LiInGaI3 (P21/m) was studied in r2SCAN+rVV10, where its energy of formation equals -0.68 eV/atom.
Within r2SCAN meta-GGA, CaMgAu2Al (I-4m2) is found to have an energy of formation of -0.66 eV/atom.
ordered Hg0.5Cd0.5Te (Pmn21) was studied in GW (G0W0 from r2SCAN), where its calculated least direct gap equals 0.67 eV, its quasiparticle weight at valence top equals 0.72, its quasiparticle weight at conduction bottom equals 0.74, its calculated band gap with spin-orbit coupling equals 0.44 eV and its calculated least direct gap with spin-orbit coupling equals 0.44 eV.
Cs5AuBr4 (I4/mmm) was studied in r2SCAN+rVV10, where its electron density of states mass equals 1.4 m_e, its effective density of conduction states at 300 K equals 4.2e+19 per cm³, its distance to the next conduction band equals 0.85 eV, its hole mass equals 1.0 m_e, its hole density of states mass equals 2.2 m_e and its effective density of valence states at 300 K equals 8.3e+19 per cm³.
Ba5TiN4F2 (Amm2) was studied in r2SCAN meta-GGA, where its energy of formation equals -1.76 eV/atom.
Within r2SCAN meta-GGA, ReOs3 (P63/mmc) is found to have a states at the Fermi level per eV per atom of its element (Re 5d) of 0.38 and a states at the Fermi level per eV per atom of its element (Os 5d) of 0.53.
Within r2SCAN+rVV10, Ba3ZnIn (Cmcm) is found to have a mean Bader charge (Ba) of 0.90 e, a mean Bader charge (Zn) of -1.11 e and a mean Bader charge (In) of -1.60 e.
NaMg3Al6Si6O18(BO3)3(OH)4 (R3m) was studied in r2SCAN meta-GGA, where its mean Bader charge (O) equals -1.66 e.
Within r2SCAN meta-GGA, Pd2CuAu2 (C2/m) is found to have a states at the Fermi level of 0.33 per eV per atom.
Within r2SCAN meta-GGA, antiperovskite Lu3AlC (Pm-3m) is found to have a states at the Fermi level of 0.088 per eV per atom.
Within r2SCAN meta-GGA, Mg4GaSn2 (P1) is found to have a nearest neighbours (Mg–Ga) of 2.76 Å, a nearest neighbours (Ga–Sn) of 2.88 Å and a nearest neighbours (Mg–Sn) of 2.92 Å.
ordered ZrTe0.5Se1.5 (Cc) was studied in HSE06 hybrid DFT, where its calculated least direct gap equals 0.53 eV, its calculated band gap with spin-orbit coupling equals 0.32 eV and its calculated least direct gap with spin-orbit coupling equals 0.32 eV.